DFT (PBEsol) gives SbSc3S4Te2 (Cm) a calculated band gap E_g of 1.68 eV.

M06-SX predicts that ordered CdPb2Se1.5S1.5 (P1) has a calculated band gap E_g of 1.60 eV.